First-principles data

With LAK with a full core hole on r2SCAN geometries, we obtain for the mean spectrum of 8 random O atoms in low-density amorphous InGaZnO4 (5.24 g/cm³) (pristine structure from quench run 3, 1 eV line broadening, absolute energy scale set by the measured peak of ZnO) (remark: such values missed their lab check; a learned potential made the glass) a rising-edge energy at 0.25 Mb in the O K-edge absorption spectrum of 531.91 eV, a centroid energy of the O K-edge absorption spectrum between 528 and 548 eV of 538.44 eV, a photon energy of the 1st of 2 absorption maxima at the oxygen K edge of 533.8 eV and an O K-edge NEXAFS peak energy (2nd peak out of 2) of 535.9 eV.